DFT results

We ran HSE06 (partly with r2SCAN force constants) + T-matrix on Li in an interstitial position in sapphire (Al$_2$O$_3$) (net charge +1 e) (remark: not checked against measurements; the defect's scattering is probably a little low; a charged defect's resonance can depend on the cell's size) and found that its f$_{res}$,min from the phonon scattering phase shifts, sharp or broad resonance is 11 THz.
When C on In's site in wurtzite InN [P63mc] (charge +1, C relaxed off the site) is calculated with r2SCAN + T-matrix (remark: not checked against measurements; the defect's scattering is probably a little low; a charged defect's resonance can depend on the cell's size), the f$_{res}$,min from the phonon scattering phase shifts, sharp or broad resonance is 1.5 THz.
We ran r2SCAN + T-matrix on interstitial Ni in zinc-blende GaAs [F-43m] (neutral) (remark: not checked against measurements) and found that its f$_{res}$,min from the phonon scattering phase shifts, sharp or broad resonance is 1.7 THz.
We ran PBEsol (partly with r2SCAN force constants) + T-matrix on Na in an interstitial position in Si (net charge +1 e) (remark: not checked against measurements) and found that its f$_{res}$,min from the phonon scattering phase shifts, sharp or broad resonance is 6.3 THz.
When Li replacing C in 4H-CSi (4H polytype, Li displaced from the quasi-cubic C site into a vacancy-interstitial-like configuration, q = +1) is calculated with r2SCAN + T-matrix (remark: not checked against measurements; the defect's scattering is probably a little low; a charged defect's resonance can depend on the cell's size), the f$_{res}$,min from the phonon scattering phase shifts, sharp or broad resonance is 5.2 THz.
When interstitial Cl in cubic BAs [F-43m] (charge +1) is calculated with HSE06 (partly with r2SCAN force constants) + T-matrix (remark: not checked against measurements; from a small supercell, whose images affect the defect strongly; rough, as an atom is too loosely held to be harmonic), the f$_{res}$,min from the phonon scattering phase shifts, sharp or broad resonance is 1.9 THz.
When Au replacing In in GaInO$_4$Zn [R3m, rhombohedral] (ordered approximant, zero net defect charge) is calculated with HSE06 (partly with r2SCAN force constants) + T-matrix (remark: not checked against measurements; the real, disordered material conducts heat much less well), the f$_{res}$,min from the phonon scattering phase shifts, sharp or broad resonance is 3.2 THz.
When S on a lattice site in cubic diamond (C) (q = +1, 1 unpaired spin) is calculated with HSE06 (partly with r2SCAN force constants) + T-matrix (remark: not checked against measurements; leaves out scattering by the defect's spin or reorientation; from a small supercell, whose images affect the defect strongly; the force constants are rough), the f$_{res}$,min from the phonon scattering phase shifts, sharp or broad resonance is 12 THz.
We ran PBEsol (partly with r2SCAN force constants) + T-matrix on Pt on Sn's site in rutile SnO2 [P42/mnm] (neutral) (remark: not checked against measurements) and found that its f$_{res}$,min from the phonon scattering phase shifts, sharp or broad resonance is 4.0 THz.
When Sb replacing P in zincblende BP [F$\bar{4}$3m, cubic] (charge state q = 0) is calculated with PBEsol (partly with r2SCAN force constants) + T-matrix (remark: not checked against measurements), the f$_{res}$,min from the phonon scattering phase shifts, sharp or broad resonance is 4.4 THz.
We ran PBEsol (partly with r2SCAN force constants) + T-matrix on Be replacing Ga in GaN (net charge -1 e) (remark: not checked against measurements; the defect's scattering is probably a little low; a charged defect's resonance can depend on the cell's size) and found that its f$_{res}$,min from the phonon scattering phase shifts, sharp or broad resonance is 7.6 THz.
We ran HSE06 (partly with r2SCAN force constants) + T-matrix on H replacing N in beta-N$_4$Si$_3$ [P6$_3$/m, hexagonal] (Wyckoff 2c N site on the threefold axis, charge state -2, H displaced off the site like an interstitial next to a vacancy) (remark: not checked against measurements; the defect's scattering is probably a little low; a charged defect's resonance can depend on the cell's size; this method makes the pure crystal's conductivity far too high; rough, as an atom is too loosely held to be harmonic) and found that its f$_{res}$,min from the phonon scattering phase shifts, sharp or broad resonance is 6.9 THz.
When H in an interstitial position in c-BN (net charge +1 e) is calculated with r2SCAN + T-matrix (remark: not checked against measurements; the defect's scattering is probably a little low; a charged defect's resonance can depend on the cell's size; rough, as an atom is too loosely held to be harmonic), the f$_{res}$,min from the phonon scattering phase shifts, sharp or broad resonance is 9.4 THz.
We ran HSE06 (partly with r2SCAN force constants) + T-matrix on Au on a lattice site in Ge (net charge -1 e) (remark: not checked against measurements; rough, as its electronic state depends on the k-points; the force constants are rough) and found that its f$_{res}$,min from the phonon scattering phase shifts, sharp or broad resonance is 1.4 THz.
When Zn in an interstitial position in MgO (net charge +2 e) is calculated with HSE06 (partly with r2SCAN force constants) + T-matrix (remark: not checked against measurements; the defect's scattering is probably a little low; a charged defect's resonance can depend on the cell's size), the f$_{res}$,min from the phonon scattering phase shifts, sharp or broad resonance is 2.6 THz.